DD-PBE0 on HSE06 geometries run on hexagonal GeO2, Ti_Ge defect, charge +1, spin 1/2, about C1 symmetry, nucleus: O with 1 Ge at 1.85 Å and 1 Ti at 1.99 Å, with the most spin (remark: a lower, rearranged state exists) finished: isotropic part of the ¹⁷O hyperfine tensor = -56.5 MHz, axial component of the ¹⁷O hyperfine tensor, (A∥ − A_iso)/2 = -135 MHz, ¹⁷O NQCC = -14.5 MHz, spin density integrated over the atom's Voronoi cell = 0.924 electrons
DD-PBE0 on HSE06 geometries run on monoclinic ZrO2 [P21/c], Sc on Zr's site next to a vacancy of O, charge +2, spin 1/2, on the O site with 3 Zr at a mean 2.09 Å, about C1 symmetry, nucleus: O with 1 Sc at 2.17 Å and 2 Zr at 2.22 to 2.36 Å, with the most spin finished: isotropic part of the ¹⁷O hyperfine tensor = -39.9 MHz, axial component of the ¹⁷O hyperfine tensor, (A∥ − A_iso)/2 = -115 MHz, ¹⁷O NQCC = -12.9 MHz, spin density integrated over the atom's Voronoi cell = 0.759 electrons
PBEsol on HSE06 geometries run on theta-Al2O3 [C2/m], Mg on Al's site next to N on O's site, charge +1, spin 1/2, on the O site with 3 Al at a mean 1.83 Å and the Al site with 6 O at a mean 1.93 Å, about C1 symmetry, nucleus: O with 3 Al at 1.73 to 1.87 Å, 2.71 Å from the atom with the most spin finished: isotropic part of the ¹⁷O hyperfine tensor = -5.84 MHz, axial component of the ¹⁷O hyperfine tensor, (A∥ − A_iso)/2 = -5.02 MHz, ¹⁷O NQCC = 3.49 MHz, spin density integrated over the atom's Voronoi cell = 0.029 electrons
DD-PBE0 on HSE06 geometries run on HfZrO4 [Pc], Si on Hf's site next to interstitial O, polar orthorhombic phase, Hf and Zr in alternate (001) planes, charge -1, spin 1/2, about C1 symmetry, nucleus: O with 2 Zr at 2.03 to 2.18 Å and 1 Hf at 2.12 Å, 4.57 Å from the atom with the most spin (remark: this charge is never the stable one) finished: isotropic part of the ¹⁷O hyperfine tensor = -4.33 MHz, axial component of the ¹⁷O hyperfine tensor, (A∥ − A_iso)/2 = -3.30 MHz, ¹⁷O NQCC = 1.55 MHz, spin density integrated over the atom's Voronoi cell = 0.018 electrons